According to HSE06 on r²SCAN geometries, a Zn atom (bonded to 3 O and 1 H; to 4 O without the defect; 1.97 Å from the defect) at an O vacancy holding one H (charge -1; as H on metal; the missing O was bonded to 1 In, 1 Ga and 2 Zn; nearest metals Ga at 1.9 Å, In at 2.2 Å, Zn at 2.2 Å, Zn at 2.7 Å and Zn at 3.6 Å) in a-InGaZnO4 cooled at a rate of 270 × 10¹² K/s (remark: such values missed their lab check; a learned potential made the glass; it may ionize in a larger cell; metals trap two of the electrons, and in HSE06 such forms are almost never as stable as charge +1) has a C_Q(⁶⁷Zn) of -36.2 MHz.